First-principles data

Within DFT (PBEsol), In6N2P2SbAs (P1, No. 1) is found to have a DOS near E_F (about ±0.4 eV) of 0.091 states/eV per atom, a Hill shear modulus of 29.80 GPa, an E_VRH of 78.60 GPa, a Poisson's ratio (Voigt–Reuss–Hill average) of 0.319, an empirically predicted hardness H_V of 4.500 GPa and a longitudinal sound velocity v_l (polycrystalline) of 4.385 km s⁻¹.
Within rVV10, Zr3S2Se4 (P-3m1, No. 164) (biaxial ε_∥ = -1%, (0001) plane) is found to have a lowest Γ-point phonon frequency excluding acoustic modes (imaginary reported as negative) of 22.11 1/cm.
Within r²SCAN+SOC, TiMo3B4 (Pmm2, No. 25) is found to have a DOS near E_F (about ±0.2 eV) of 0.361 states/eV per atom.
Within WC, InAl2P2Sb (P3m1) is found to have a calculated band gap of 0.00 eV.
Within GW (G0W0@PBE), Al3BN2P2 (P-4m2, No. 115) (biaxial ε_∥ = +1.6%, (001) plane) is found to have a calculated band gap of 1.50 eV.
Within DFT (PBEsol), SrCaPCl (P3m1, No. 156) is found to have a calculated minimum direct band gap of 1.979 eV.
Within r2SCAN meta-GGA, molybdenum (biaxial ε_∥ = +1.6%, (110) plane) is found to have a theoretical density of 10.01 g/cm3, an average nearest-neighbor distance ⟨d_NN⟩ of 2.718 angstrom, a shortest center-to-vertex distance in the Mo coordination polyhedron of 2.718 angstrom, a largest Mo–ligand distance in the first coordination shell of 2.772 angstrom and an ε_zz (z normal to the (110) plane) of -1.358 %. Experimentally, unstrained Mo (Im-3m) has a density of 10.3 g/cm³ (fibre).
MgAg2SnS4 (I-4) was studied in vdW-DF-cx, where its directionally averaged hole effective mass (harmonic mean) equals 0.379 mₑ.
Within DFT (PBEsol), AgInAt4 (I-4, No. 82) is found to have a cell volume per atom of 42.4 Å3/atom.
Y4Ge2N (I4/mmm) was studied in HSE06 hybrid DFT (remark: doubtful: it includes the strain energy of another functional's geometry), where its formation energy equals -1.13 eV per atom.
NaGdSe2 (R-3m, No. 166) was studied in mBEEF, where its largest local magnetic moment (spin contribution) equals 6.846 Bohr magnetons.
Within r2SCAN meta-GGA, Zn3Cd3SeTe5 (P3m1, No. 156) (remark: doubtful) is found to have a κ_l,avg (300 K) of 2.488 W/m·K, a c-axis κ_lat at 300 K of 2.304 W/m·K and a Tr(κ_L)/3 at 300 K with zero isotopic mass variance of 2.520 W/m·K.
InSCl (P21/m, No. 11) was studied in r²SCAN+D3(BJ) (remark: without LO-TO splitting), where its highest optical phonon frequency at Γ equals 365 1/cm.
NbRuIrCu (Pmmm, No. 47) was studied in HSE06 hybrid DFT, where its calculated band gap equals 0.00 eV.
Within PET-OMat-S (machine-learned potential), NaAlS2 (P-3m1, No. 164) is found to have a formation energy of -1.18 eV per atom.
W2Ta3 (C2/m, No. 12) was studied in rVV10, where its DOS near E_F (about ±0.2 eV) equals 0.837 states/eV per atom.